Calculated properties

## Bi5 Sb1 Se4 Te5 (P3m1, No. 156)
PBEsol+D3(BJ) results
calculated E<sub>gap</sub>: 0.33 eV

## bismuth trichloride (BiCl<sub>3</sub>), isolated sheet
PBE+D3 results
calculated E<sub>gap</sub>: 3.32 eV

## cadmium germanium nitride (CdGeN<sub>2</sub>) (P3m1, No. 156)
HSEsol results
calculated E<sub>gap</sub>: 0.00 eV

## Mg3MnO4 (Pm-3m), -1% biaxial strain in the (001) plane
DFT-PBEsol results
remark: doubtful
calculated E<sub>gap</sub>: 1.07 eV

## C6 Hf3 Nb1 Ti2 (C2/m, No. 12)
DFT-PBE results
calculated E<sub>gap</sub>: 0.00 eV

## SnPbSi4Ge6 (Pm), -4.5% biaxial strain in the (010) plane, other dimensions held
DFT (r2SCAN) results
remark: doubtful: the gap is so narrow that the bands may be crossed or inverted
calculated E<sub>gap</sub>: 0.07 eV

## Pb2 Si1 (Imm2, No. 44)
LAK results
calculated E<sub>gap</sub>: 0.00 eV

## O4 Sn3 Zn1 (Pmm2, No. 25), (001) in-plane biaxial strain of -0.75%
HSE06@PBE results
calculated E<sub>gap</sub>: 0.86 eV

## Ag1 Ni2 Sn1 (Fm-3m, No. 225), +2.4% biaxial strain parallel to (111), zero out-of-plane strain
DFT (r2SCAN) results
calculated E<sub>gap</sub>: 0.00 eV

## cubic PbTiO3 (Pm-3m)
GW (G0W0 from PBE) results
calculated E<sub>gap</sub>: 3.06 eV

## barium nitridoborate (Ba<sub>3</sub>B<sub>2</sub>N<sub>4</sub>) (P2<sub>1</sub>2<sub>1</sub>2<sub>1</sub>, No. 19)
PBE0@PBE results
calculated E<sub>gap</sub>: 4.32 eV

## Ca1 O6 Ru2 Sr1 (I-42m, No. 121), uniaxial [100] strain of -2%
DFT (r2SCAN) results
calculated E<sub>gap</sub>: 0.00 eV